Simulation summary

According to r²SCAN+rVV10, Ga0.4Sn0.36Zn0.24O1.56 glass (remark: a learned potential made the glass) has a Cahill-Pohl minimum thermal conductivity at room temperature of 0.99 W/(m K), a Cahill minimum lattice thermal conductivity κ_min at high temperature of 1.1 W/(m K), a longitudinal sound speed c_L of 5.27 km s⁻¹ and a transverse sound velocity of 2.73 km s⁻¹.
According to r²SCAN+rVV10, Se0.57As0.17Ge0.14Te0.12 glass (remark: a learned potential made the glass; its conductivities tend to be high) has a Cahill-Pohl minimum thermal conductivity at room temperature of 0.25 W/(m K), a Cahill minimum lattice thermal conductivity κ_min at high temperature of 0.26 W/(m K), a longitudinal sound speed c_L of 2.17 km s⁻¹ and a transverse sound velocity of 1.15 km s⁻¹.
According to r²SCAN+rVV10, amorphous Ge30Si30Se40 (remark: a learned potential made the glass; its conductivities tend to be high) has a Cahill-Pohl minimum thermal conductivity at room temperature of 0.46 W/(m K), a Cahill minimum lattice thermal conductivity κ_min at high temperature of 0.48 W/(m K), a longitudinal sound speed c_L of 3.49 km s⁻¹ and a transverse sound velocity of 2.00 km s⁻¹.
According to r²SCAN+rVV10, amorphous Hf65Si22Y13 oxide (remark: a learned potential made the glass) has a Cahill-Pohl minimum thermal conductivity at room temperature of 0.92 W/(m K), a Cahill minimum lattice thermal conductivity κ_min at high temperature of 1.0 W/(m K), a longitudinal sound speed c_L of 4.79 km s⁻¹ and a transverse sound velocity of 2.60 km s⁻¹.